Computed values

[r2SCAN+U] CaCdMnF₆ (space group P4₂nm): formation energy = -3.19 eV per atom
[r²SCAN] CsSb2F11 (space group P21/c): formation energy = -2.64 eV per atom
[r²SCAN] Na₂(UO₂)₃(P₂O₇)₂ (space group P1̄): formation energy = -2.79 eV per atom
[r²SCAN] LaNiRuP₂ (space group I4̄m2): formation energy = -1.05 eV per atom
[r2SCAN+U] Sr3LuCrO6 (space group R-3c): formation energy = -3.17 eV per atom
[r²SCAN] Pd₆Zn₅Si (space group Immm): formation energy = -0.57 eV per atom
[r²SCAN] Na₂PaNpO₆ (space group P2₁/c): formation energy = -3.11 eV per atom
[r²SCAN] TaNiIr₂ (space group P4/mmm): formation energy = -0.59 eV per atom
[r²SCAN] La3NiCu2 (space group Pnma): formation energy = -0.17 eV per atom
[r²SCAN] BaPd₂In₅ (space group Immm): formation energy = -0.59 eV per atom
[r²SCAN] Cu5GaGe (space group Cmcm): formation energy = 0.02 eV per atom
[r2SCAN+U] V2Si2O7 (space group Fd-3m): formation energy = -2.78 eV per atom
[r²SCAN] CsNi(CN)₂Cl (space group I4/mmm): formation energy = -0.50 eV per atom
[r2SCAN+rVV10] CsCeCoSe₃ (space group Cmcm): formation energy = -1.45 eV per atom
[r²SCAN] HfNiZn₂ (space group Cmcm): formation energy = -0.33 eV per atom
[r2SCAN+rVV10] NaCmCl₄ (space group P1̄): formation energy = -2.45 eV per atom